DFT results

Calculations on SiH<sub>3</sub>SiH<sub>2</sub> on Si-terminated tetragonal WSi<sub>2</sub>(112) in the presence of preadsorbed chlorine (8.0 × 10¹⁴ atoms/cm²) (A = 1.24 nm²) with r²SCAN+rVV10//rev-vdW-DF2 (remark: the same calculation in rev-vdW-DF2 missed its lab check on clean surfaces; the surface itself rearranges; the layer rearranges into a higher form than its reference, and a lower one may exist; the layer has a lower arrangement that the search missed; may include a further rebuilding of the surface) yield a formation energy relative to SiH<sub>4</sub>(g) and H<sub>2</sub>(g) of 0.18 eV and an adsorption energy penalty vs. the clean surface (positive = weaker binding) of 1.19 eV. With DD-PBE0, we obtain for one H atom captured in an O vacancy in a-AlSnZnO_x (Al:Sn:Zn = 1:2:4) (averaged over sites, E<sub>F</sub> = CBM, ½O<sub>2</sub> and ½H<sub>2</sub> references) (remark: a learned potential made the glass; not checked against measurements) a formation energy of the defect in the +1 charge state of 3.43 eV. Calculations on a near-interface interstitial H atom in the HfO<sub>2</sub>-on-GaN(0001) stack (4.6 Å deep in amorphous HfO<sub>2</sub>, from the N-face GaN(000-1) interface (no. 2), bonded to 1 O (charge +1) or 3 Hf (charge -1), E<sub>F</sub> at the GaN valence-band edge, referred to H<sub>2</sub> molecules) with r2SCAN (remark: one site in one model; the H stays a proton, with its electrons on the stack's own atoms; not converged with the cell's size; not checked against measurements) yield a formation energy, charge state 0 of 1.23 eV. With rev-vdW-DF2, we obtain for adsorbed CHOH on Mo(321) with preadsorbed Br at 6.3 atoms/nm² (A = 1.11 nm²) (remark: this method missed its lab check on clean surfaces) a formation energy taking CH<sub>4</sub>(g), H<sub>2</sub>O(g) and H<sub>2</sub>(g) as reference states of 1.23 eV and an adsorption energy penalty vs. the clean surface (positive = weaker binding) of 0.31 eV. Calculations on SiH2CH3 adsorbed on Co/Si-terminated CoSi(100) precovered with 3.2 Me-amd per nm² (1.56 nm² cell, Me-amd: N,N'-dimethylacetamidinate) with r²SCAN+rVV10//rev-vdW-DF2 (remark: the same calculation in rev-vdW-DF2 missed its lab check on clean surfaces; the layer has a lower arrangement that the search missed; the slab's lower magnetic state isn't used) yield a formation energy taking CH<sub>4</sub>(g), SiH<sub>4</sub>(g) and H<sub>2</sub>(g) as reference states of -0.19 eV. With r2SCAN, we obtain for interstitial F in amorphous Ga-Zn oxide (Ga:Zn = 5:1) (at a site where it rests at charge -1 as a fluoride ion, with F bonded to Ga at 2.09 Å, Ga at 2.10 Å, Ga at 2.23 Å, Ga at 2.30 Å, Fermi level at the conduction band minimum, against ½F2) (remark: a learned potential made the glass; not checked against measurements; one site in one model) a formation energy of the defect in the -1 charge state of -3.53 eV. Calculations on interstitial O near the interface of SiO2 on Si0.75Ge0.25(001) strained to Si (2.5 Å into the Si0.75Ge0.25 from interface 1, bonded to 2 Si at charge 0, Fermi level at the VBM of Si0.75Ge0.25, against O2 molecules) with r2SCAN (remark: one site in one model; not converged with the cell's size; not checked against measurements) yield a formation energy, charge state 0 of -3.30 eV. Calculations on Zn on Al's site near the interface of amorphous Al2O3 on amorphous InGaZn4O7 (1.9 Å into the amorphous Al2O3 from interface 2, at a site bonded to 5 O, Fermi level at the VBM of amorphous InGaZn4O7, against hcp Zn and fcc Al) with HISS (remark: one site in one model; a hybrid's energy for a metal is a doubtful reference; not checked against measurements) yield a formation energy, charge state +1 of 4.69 eV. Calculations on atomic Al adsorbed on Al-terminated Ni2Al3(10-11) with r²SCAN+rVV10//rev-vdW-DF2 (remark: the same calculation in rev-vdW-DF2 missed its lab check) yield a formation energy referenced to solid Al of 0.00 eV. Calculations on an O vacancy near the interface of HfSiO4 on Si(001) (2.7 Å into the amorphous HfSiO4 from interface 1, the upper (001) face of Si against HfSiO4, at a site bonded to 2 Hf + 1 Si, Fermi level at the VBM of Si, against O2 molecules) with r2SCAN (remark: one site in one model; includes a wider rearrangement of the stack; not checked against measurements) yield a formation energy, charge state +1 of 6.40 eV. With optB88-vdW//rev-vdW-DF2, we obtain for atomic H adsorbed on Si-terminated tetragonal MoSi2(112) precovered with 6.5 Br per nm² (1.24 nm² cell) (remark: the same calculation in rev-vdW-DF2 missed its lab check on clean surfaces; the surface itself rearranges; the layer has a lower arrangement that the search missed) a formation energy relative to H<sub>2</sub>(g) of -0.13 eV and an adsorption energy penalty vs. the clean surface (positive = weaker binding) of 0.40 eV. Calculations on SiH3 adsorbed on Si-terminated Mo3Si(110) precovered with 17.7 Mo per nm² (1.35 nm² cell) with rev-vdW-DF2 (remark: this method missed its lab check on clean surfaces; an adsorbed state may be short-lived) yield a formation energy relative to SiH<sub>4</sub>(g) and H<sub>2</sub>(g) of -1.20 eV and an adsorption energy penalty vs. the clean surface (positive = weaker binding) of -0.03 eV.